Computed values

hybrid DFT (HSE06) gives the (110) surface plane of Sr₃Au₂Sn intermetallic (P4/mmm, tetragonal) (5.4 Å thick layer) (remark: doubtful: it includes the strain energy of another functional's geometry) a surface energy of 0.49 J/m².

MVS gives Be₄O₃S (Imma, orthorhombic) a hole mass (harmonic mean over directions) of 0.808 m_e and a median energy of the optical transitions of 11.31 eV.

hybrid DFT (HSE06) gives Sb-site Sn (Sn_{Sb}) in AsSb₃Zr₅ (P6₃/mcm, hexagonal) (1 out of 12) a density of states within about 0.4 eV of the Fermi level of 0.435 states/eV per atom.

DFT (PBEsol) predicts that CaAuInGa intermetallic (C2/m, monoclinic) has a volume of 21.1 Å³ per atom.